Simulation summary

Crystal	Symmetry	System	Functional	Remark	Result
HfO2(001) (monoclinic, clean surface)	-	surface Hf atom (bonded to 5 O, and to 2 O of the adsorbate; 0.8 Å below the adsorbate-free surface's top heavy atom) beside reacted Si(OEt)4 (split into C6H15O3Si (on Hf and O) and C2H5O (on Hf)), areal coverage of 0.95 per square nanometer	r2SCAN on r2SCAN+rVV10 geometries	the surface is metastable, as it has a lower form; other products may be lower	ground-state Bader charge of Hf 2.62 e; net Bader charge of the core-ionized hafnium atom, core-hole charge included 2.75 e
hafnium orthosilicate (HfSiO4)	I41/amd	vacancy–titanium defect pair (V_O–Ti_Hf), charge +2, atom: Hf with 7 O at 2.06 to 2.35 Å, 2.4 Å from the defect	r2SCAN	-	ground-state Bader charge of Hf 2.74 e; defect-induced change in the Bader charge on hafnium 0.00 e